Computed values

Formula	Space group	Functional	Formation energy [eV per atom]
LaTaO4	P4/nbm	hybrid DFT (HSE06)	-3.32
YSbOS2	P4/nmm	rev-vdW-DF2	-1.82